Simulation summary

crystal & symmetry & theory & remark & energy of N2's fragments side by side in RPBE [eV] \\
\hline
GaLa$_{2}$Rh$_{2}$(1 1 -1) surface & C2/c & RPBE & on (11−1), nearest to Rh & -0.99 \\
B$_{2}$W$_{7}$(0 1 0) surface & Cmmm & RPBE & on (010), nearest to B & -1.23 \\
CuLaSi(1 1 2) surface & I4$_{1}$md & RPBE & on the Si side of (112), nearest to Si & -1.16 \\